Calculated properties

wet-etch step in which aqueous HF2⁻ breaks the Si-O bond of the SiO2 cluster model Si(OH)F2-OSi(OH)3, 3 extra explicit H2O, [etchant] = 1 M, associative pathway by ωB97M-V/C-PCM//B3LYP-D4 (remark: this method missed its lab check; the change with temperature is unreliable) => log10 of the Eyring rate constant per bond (s⁻¹) at 80 °C and 1 M etchant 6.1
breaking of the germanium-germanium bond in GeH2(OH)-GeH3 (a molecular model of germanium) by liquid water, +3 explicit H2O, pure H2O, direct, no adduct by PBE0-D3(BJ)/SMD//B3LYP-D4 (remark: this method missed its lab check; the change with temperature is unreliable; ωB97M-V's barriers for Ge and SiGe are far above those from measured etch rates) => log10 of the Eyring rate constant per bond (s⁻¹) in pure water at 80 °C -9.5, log10 of the Eyring rate constant per bond (s⁻¹) in pure water at 160 °C -6.8
Ge–Si bond cleavage in Ge(OH)2F-SiH3 (a cluster model of SiGe) by F⁻ in aqueous solution, 3 extra explicit H2O, [etchant] = 1 M, associative pathway by r2SCAN-D4/SMD//B3LYP-D4 (remark: this method missed its lab check; the change with temperature is unreliable; B3LYP-D4 and ωB97M-V disagree, so the saddle may be misplaced; ωB97M-V's barriers for Ge and SiGe are far above those from measured etch rates) => log10 of the Eyring rate constant per bond (s⁻¹) at 80 °C and 1 M etchant -10.3
Si-O bond-breaking reaction of the SiON model cluster Si(NH2)3-OSiH3 by acid hydrolysis with H3O⁺ as the aqueous etchant, 3 extra explicit H2O, [etchant] = 1 M, associative pathway by PBE0-D3(BJ)/SMD//B3LYP-D4 (remark: this method missed its lab check; the change with temperature is unreliable; probably overstates the barrier, as another protonated group would leave first) => log10 of the Eyring rate constant per bond (s⁻¹) at 80 °C and 1 M etchant -2.5, log10 of the Eyring rate constant per bond (s⁻¹) at 160 °C and 1 M etchant 0.2
wet-etch step in which aqueous HF2⁻ breaks the Y-O bond of the Y2O3 cluster model Y(OH)2(H2O)-OY(OH)2(H2O), plus 3 explicit H2O, etchant conc. 1 M, route beginning with attachment of the incoming group to the metal by r2SCAN-D4/SMD//B3LYP-D4 (remark: this method missed its lab check; the change with temperature is unreliable; the metal has fewer neighbors than in many solids, so may react far more easily than its film; the metal may hold too few waters; ωB97M-V's barriers on metals are below measured ones; forms with a further bridge, which can be much lower, were left out) => log10 of the Eyring rate constant per bond (s⁻¹) at 80 °C and 1 M etchant 7.0
aqueous F⁻ attack on cluster-modeled low-k organosilicate (Si(CH3)(OH)2-OH) with Si-O bond rupture, 3 extra explicit H2O, [etchant] = 1 M, associative pathway by ωB97M-V/C-PCM//B3LYP-D4 (remark: this method missed its lab check; the change with temperature is unreliable) => log10 of the Eyring rate constant per bond (s⁻¹) at 80 °C and 1 M etchant 0.0
Ge–Si bond oxidation in GeH(SiH3)2-SiH3 (SiGe model cluster) by aqueous HO2⁻, 3 additional explicit water molecules, 1 M etchant, stepwise oxidation by LC-ωPBE-D3(BJ)/SMD//B3LYP-D4 (remark: this method missed its lab check; the change with temperature is unreliable; ωB97M-V's barriers for Ge and SiGe are far above those from measured etch rates) => log10 of the Eyring rate constant per bond (s⁻¹) at 80 °C and 1 M etchant -0.5
Si-O bond breaking by acid hydrolysis (H3O⁺, aqueous) in the Si(OH)F2-OSiH3 cluster model of SiO2, 3 extra explicit H2O, [etchant] = 1 M, associative pathway by LC-ωPBE-D3(BJ)/SMD//B3LYP-D4 (remark: this method missed its lab check; the change with temperature is unreliable; probably too high, as the hydronium must stay beside the bond) => log10 of the Eyring rate constant per bond (s⁻¹) at 80 °C and 1 M etchant 0.2, log10 of the Eyring rate constant per bond (s⁻¹) at 160 °C and 1 M etchant 0.7
Si-N bond breaking by acid hydrolysis (H3O⁺, aqueous) in the Si(OH)3-N(CH3)2 cluster model of SiCN, 3 extra explicit H2O, [etchant] = 1 M, associative pathway by LC-ωPBE-D3(BJ)/SMD//B3LYP-D4 (remark: this method missed its lab check; the change with temperature is unreliable; ωB97M-V's Si-N barriers are far below those from measured etch rates) => log10 of the Eyring rate constant per bond (s⁻¹) at 80 °C and 1 M etchant 8.4, log10 of the Eyring rate constant per bond (s⁻¹) at 160 °C and 1 M etchant 9.0
the aqueous cleavage of the Ge-Si bond of Ge(OSiH3)(SiH3)2-SiH3 (a cluster model of SiGe under its native oxide) by F⁻, 3 further explicit waters, etchant at 1 mol/L, associative path by PBE0-D3(BJ)/SMD//B3LYP-D4 (remark: this method missed its lab check; the change with temperature is unreliable; ωB97M-V's barriers for Ge and SiGe are far above those from measured etch rates) => log10 of the Eyring rate constant per bond (s⁻¹) at 80 °C and 1 M etchant -11.3
aqueous cleavage of the Sn-O bond of Sn(CH3)(OH)2-OSn(OH)2CH3 (a cluster model of a tin-oxo resist) by water (helped by NH3), hydrolysis reaction, 3 additional explicit waters, etchant concentration 1 mol/L by LC-ωPBE-D3(BJ)/SMD//B3LYP-D4 (remark: this method missed its lab check; the change with temperature is unreliable; rough, as its top isn't a saddle; the metal has fewer neighbors than in many solids, so may react far more easily than its film; the metal may hold too few waters; ωB97M-V's barriers on metals are below measured ones; forms with a further bridge, which can be much lower, were left out) => log10 of the Eyring rate constant per bond (s⁻¹) at 80 °C and 1 M etchant 9.6
aqueous cleavage of the Si-N bond of Si(OH)3-NHSiH3 (a cluster model of silicon nitride) by acetic acid, 3 extra explicit H2O, [etchant] = 1 M, associative pathway by ωB97M-V/C-PCM//B3LYP-D4 (remark: this method missed its lab check; the change with temperature is unreliable; ωB97M-V's Si-N barriers are far below those from measured etch rates) => log10 of the Eyring rate constant per bond (s⁻¹) at 80 °C and 1 M etchant 3.1
ring opening of SiF2O(SiH2O), a cluster model of strained SiO2, by OH⁻ in aqueous solution at the Si–O bond of SiF2-O, 3 extra explicit H2O, [etchant] = 1 M, associative pathway by r2SCAN-D4/SMD//B3LYP-D4 (remark: this method missed its lab check; the change with temperature is unreliable; rough, as its top isn't a saddle) => log10 of the Eyring rate constant per bond (s⁻¹) at 80 °C and 1 M etchant 6.6
aqueous-phase Ge–Ge cleavage reaction of Ge(GeH3)2(OH)-GeH3 (a cluster model for Ge) with HF, 3 more waters included explicitly, 1 mol dm⁻³ etchant, proceeds directly with no adduct by LC-ωPBE-D3(BJ)/SMD//B3LYP-D4 (remark: this method missed its lab check; the change with temperature is unreliable; ωB97M-V's barriers for Ge and SiGe are far above those from measured etch rates) => log10 of the Eyring rate constant per bond (s⁻¹) at 80 °C and 1 M etchant -11.5
the aqueous cleavage of the In-P bond of In(OH)2(H2O)-PH2 (a cluster model of InP) by water, 2 further explicit waters, in pure water, hydrolysis by r2SCAN-D4/SMD//B3LYP-D4 (remark: this method missed its lab check; the change with temperature is unreliable; the metal has fewer neighbors than in many solids, so may react far more easily than its film; the metal may hold too few waters; ωB97M-V's barriers on metals are below measured ones) => log10 of the Eyring rate constant per bond (s⁻¹) in pure water at 80 °C 1.1, log10 of the Eyring rate constant per bond (s⁻¹) in pure water at 160 °C 1.7
Ge–H bond oxidation in GeH(GeH3)2-H (Ge cluster model) by aqueous HO2⁻, single-step oxidation in 1 M etchant, 3 extra water molecules treated explicitly by LC-ωPBE-D3(BJ)/SMD//B3LYP-D4 (remark: this method missed its lab check; the change with temperature is unreliable; B3LYP-D4 and ωB97M-V disagree, so the saddle may be misplaced; ωB97M-V's barriers for Ge and SiGe are far above those from measured etch rates) => log10 of the Eyring rate constant per bond (s⁻¹) at 80 °C and 1 M etchant -11.8
the aqueous cleavage of the Si-N bond of Si(OSiH3)3-NHSiH3 (a cluster model of silicon oxynitride) by OH⁻, 3 further explicit waters, etchant at 1 mol/L, associative path by ωB97M-V/C-PCM//B3LYP-D4 (remark: this method missed its lab check; the change with temperature is unreliable; ωB97M-V's Si-N barriers are far below those from measured etch rates) => log10 of the Eyring rate constant per bond (s⁻¹) at 80 °C and 1 M etchant 5.3
the aqueous cleavage of the Al-O bond of Al(OH)2(H2O)-OSi(OH)3 (a cluster model of a silicate of Al) by NH2OH (by its O), 3 further explicit waters, etchant at 1 mol/L, a path on which the metal first binds the new group by LC-ωPBE-D3(BJ)/SMD//B3LYP-D4 (remark: this method missed its lab check; the change with temperature is unreliable; the metal has fewer neighbors than in many solids, so may react far more easily than its film; the metal may hold too few waters; ωB97M-V's barriers on metals are below measured ones; forms with a further bridge, which can be much lower, were left out) => log10 of the Eyring rate constant per bond (s⁻¹) at 80 °C and 1 M etchant 4.5
wet-etch step in which aqueous OH⁻ breaks the Si-O bond of the SiO2 cluster model Si(OH)2F-OSi(OH)3, no further explicit waters, etchant at 1 mol/L, associative path by r2SCAN-D4/SMD//B3LYP-D4 (remark: this method missed its lab check; the change with temperature is unreliable; with so few waters the separated reactants lie too high, so the etchant seems too reactive) => log10 of the Eyring rate constant per bond (s⁻¹) at 80 °C and 1 M etchant 7.5
aqueous cleavage of the Si-Si bond of SiH-Si across the dimer of a nine-atom cage cut from Si(100) and capped with H (a cluster model of silicon) by F⁻, 3 extra explicit H2O, [etchant] = 1 M, associative pathway by ωB97M-V/C-PCM//B3LYP-D4 (remark: this method missed its lab check; the change with temperature is unreliable) => log10 of the Eyring rate constant per bond (s⁻¹) at 80 °C and 1 M etchant -0.5
aqueous cleavage of the Ge-O bond of GeH2(GeH3)-OH (a cluster model of germanium) by H2O2 (keeping its O-O bond), 3 extra explicit H2O, [etchant] = 1 M, associative pathway by PBE0-D3(BJ)/SMD//B3LYP-D4 (remark: this method missed its lab check; the change with temperature is unreliable) => log10 of the Eyring rate constant per bond (s⁻¹) at 80 °C and 1 M etchant -2.3
water attack on SiCl3-Cl with Si–Cl bond rupture in aqueous media, extra explicit H2O: 3, medium: pure water, mechanism: associative by ωB97M-V/C-PCM//B3LYP-D4 (remark: this method missed its lab check; the change with temperature is unreliable) => log10 of the Eyring rate constant per bond (s⁻¹) in pure water at 80 °C 4.6, log10 of the Eyring rate constant per bond (s⁻¹) in pure water at 160 °C 4.8
reaction of HF2⁻(aq) with the silicon nitride model cage Si4(NH)6 that breaks the Si–N bond of Si(OH)-NH at one corner (remaining corners terminated with H), 3 more waters included explicitly, 1 mol dm⁻³ etchant, proceeds directly with no adduct by r2SCAN-D4/SMD//B3LYP-D4 (remark: this method missed its lab check; the change with temperature is unreliable; ωB97M-V's Si-N barriers are far below those from measured etch rates) => log10 of the Eyring rate constant per bond (s⁻¹) at 80 °C and 1 M etchant 7.1
aqueous cleavage of the Si-O bond of Si(OSiH3)2(CH3)-OSiH3 (a cluster model of a low-k organosilicate) by water (helped by H2PO4⁻), 3 extra explicit H2O, [etchant] = 1 M, associative pathway by LC-ωPBE-D3(BJ)/SMD//B3LYP-D4 (remark: this method missed its lab check; the change with temperature is unreliable) => log10 of the Eyring rate constant per bond (s⁻¹) at 80 °C and 1 M etchant -0.8, log10 of the Eyring rate constant per bond (s⁻¹) at 160 °C and 1 M etchant -0.2
aqueous GeH(GeH3)2–H + F⁻ reaction (Ge–H scission, cluster model of germanium), 3 more waters included explicitly, 1 mol dm⁻³ etchant, proceeds directly with no adduct by ωB97M-V/C-PCM//B3LYP-D4 (remark: this method missed its lab check; the change with temperature is unreliable; ωB97M-V's barriers for Ge and SiGe are far above those from measured etch rates) => log10 of the Eyring rate constant per bond (s⁻¹) at 80 °C and 1 M etchant -14.4
the aqueous cleavage of the Si-N bond of Si(NH2)2F-NHSiH3 (a cluster model of silicon nitride) by HF, 6 further explicit waters, etchant at 1 mol/L, associative path by r2SCAN-D4/SMD//B3LYP-D4 (remark: this method missed its lab check; the change with temperature is unreliable; probably overstates the barrier, as another protonated group would leave first; ωB97M-V's Si-N barriers are far below those from measured etch rates) => log10 of the Eyring rate constant per bond (s⁻¹) at 80 °C and 1 M etchant 4.8
aqueous oxidation of the Si-P bond of SiH2(OH)-PH2 (a cluster model of phosphorus-doped silicon) by H2O2, 3 additional explicit water molecules, 1 M etchant, stepwise oxidation by ωB97M-V/C-PCM//B3LYP-D4 (remark: this method missed its lab check; the change with temperature is unreliable; leaves out a competing branch in which the oxidant splits) => log10 of the Eyring rate constant per bond (s⁻¹) at 80 °C and 1 M etchant -3.8
OH⁻-mediated Si–N bond breaking in the Si(NH2)3-N(SiH3)2 cluster model of silicon nitride in water, 3 extra explicit H2O, [etchant] = 1 M, associative pathway by PBE0-D3(BJ)/SMD//B3LYP-D4 (remark: this method missed its lab check; the change with temperature is unreliable; ωB97M-V's Si-N barriers are far below those from measured etch rates) => log10 of the Eyring rate constant per bond (s⁻¹) at 80 °C and 1 M etchant 1.7
the aqueous cleavage of the Si-Si bond of SiH(SiH3)2-SiH3 (a cluster model of silicon) by HO2⁻ (keeping its O-O bond), 3 further explicit waters, etchant at 1 mol/L, associative path by ωB97M-V/C-PCM//B3LYP-D4 (remark: this method missed its lab check; the change with temperature is unreliable) => log10 of the Eyring rate constant per bond (s⁻¹) at 80 °C and 1 M etchant -0.3
NH3 attack on a Si(OSiH3)2F-OSiH3 cluster representing SiO2 with Si–O bond rupture in aqueous medium, 3 extra explicit H2O, [etchant] = 1 M, associative pathway by ωB97M-V/C-PCM//B3LYP-D4 (remark: this method missed its lab check; the change with temperature is unreliable) => log10 of the Eyring rate constant per bond (s⁻¹) at 80 °C and 1 M etchant -2.0
water attack on cluster-modeled Sc2O3 (Sc(OH)F(H2O)-OSc(OH)2(H2O)) with Sc-O bond rupture in aqueous solution, hydrolyzed in pure water, 3 more waters included explicitly by LC-ωPBE-D3(BJ)/SMD//B3LYP-D4 (remark: this method missed its lab check; the change with temperature is unreliable; the metal has fewer neighbors than in many solids, so may react far more easily than its film; the metal may hold too few waters; ωB97M-V's barriers on metals are below measured ones; forms with a further bridge, which can be much lower, were left out) => log10 of the Eyring rate constant per bond (s⁻¹) in pure water at 80 °C 6.5, log10 of the Eyring rate constant per bond (s⁻¹) in pure water at 160 °C 7.6
Si–O bond cleavage in Si(OH)3-OSiH3 (a cluster model of SiO2) by F⁻ in aqueous solution, 2 extra explicit H2O, [etchant] = 1 M, associative pathway by LC-ωPBE-D3(BJ)/SMD//B3LYP-D4 (remark: this method missed its lab check; the change with temperature is unreliable) => log10 of the Eyring rate constant per bond (s⁻¹) at 80 °C and 1 M etchant 3.7